Calculated properties

SnSi2Ge in P3m1 was studied in DFT (PBE), where its highest zone-center phonon frequency of the computed cell equals 368.4 cm⁻¹.

Within rVV10, a 2D slab of Sn2AsPCl2 in Pm (number of layers: 1) is found to have a cleavage energy of 0.33 J/m².